Calculated properties

thermal ALD of TiN on N/Ti-terminated TiN(100) from Ti(CH3)Cl3, then NH3, doses: 10 Pa for 2 s then 100 Pa for 10 s, with 5 s purges / a mean-field microkinetic model on RPBE//rev-vdW-DF2 (worse than guessing on published processes) (remark: this model missed its lab check; the model lacks some of a nitride's states, so a lack of growth may be false; growth from the precursor alone may be false; the model has no sink for the precursor's carbon, so any that stays limits growth; no growth of TiN; that may be false, as this functional puts deposition too far uphill) / net GPC (N, 100 °C): 0.00 atoms/nm² / net GPC (Ti, 100 °C): 0.00 atoms/nm² / net GPC (N, 400 °C): 0.099 atoms/nm² / net GPC (Ti, 400 °C): 0.099 atoms/nm²
thermal ALD of TaN on N-terminated ε-TaN(10-11) from Ta(N(CH3)2)5, then (CH3)2NNH2, doses: 10 Pa for 2 s then 100 Pa for 10 s, with 5 s purges / a mean-field microkinetic model on r2SCAN+rVV10//rev-vdW-DF2 (worse than guessing on published processes) (remark: this model missed its lab check; the model lacks some of a nitride's states, so a lack of growth may be false; the model has no sink for the precursor's carbon, so any that stays limits growth; no growth of TaN, with solid C favoured; that may be false, as this functional puts deposition too far uphill) / net GPC (N, 200 °C): 0.00 atoms/nm² / net GPC (Ta, 200 °C): 0.00 atoms/nm² / net GPC (N, 300 °C): 0.020 atoms/nm² / net GPC (Ta, 300 °C): 0.00 atoms/nm² / net GPC (N, 400 °C): 0.00 atoms/nm² / net GPC (Ta, 400 °C): 0.00 atoms/nm²